1. tetragonal ScTl9Te6 [I4/m]: r²SCAN+rVV10 average Bader charge of Tl 0.39 e, average Bader charge of Sc 1.69 e, average Bader charge of Te -0.87 e
2. Ni15Al4Sn [P4/mmm]: DFT (r2SCAN) elastic stiffness C11 275 GPa, elastic stiffness C12 160 GPa, elastic stiffness C13 163 GPa, elastic stiffness C33 265 GPa, elastic stiffness C44 140 GPa, elastic stiffness C66 141 GPa